Calculations on Ge1 Hg2 Te4 (I-42m) with PET-OMAD-S (machine-learned potential) yield an energy of formation of -0.1 eV/atom.
With SevenNet-0 (machine-learned potential), we obtain for Ba2SrO3 (barium strontium oxide) (C2/m) (C2-ordered) an energy of formation of -2.6 eV/atom.
With MACE-MPA-0 (machine-learned potential), we obtain for Ba2PtHgN (P4/mmm) a volume of 28 Å³/atom.
Calculations on Pt2MnGa (Fm-3m) with TPSS yield a volume of 15 Å³/atom.
Calculations on C8H8N18O8 (P-1) ((001) in-plane biaxial strain of +1%) with rVV10 (remark: doubtful) yield a mean electron mass of 7.72 m_e.
Calculations on the Sc-Mn-Ag compound Sc3Mn2Ag (P4/mmm) with PET-OMat-S (machine-learned potential) yield an energy of formation of -0.1 eV/atom.
Calculations on FeGa5 (I4/mcm) with DFT (r2SCAN) yield a lattice constant a of 6.346 Å, a lattice constant c of 9.513 Å, a density of 7.012 g/cm³ and a mean distance to the nearest neighbour of 2.528 Å.
Calculations on Ba2Lu2O5 (barium lutetium oxide) (P4/mmm) with hybrid DFT (HSE06) yield a mean electron mass of 0.70 m_e.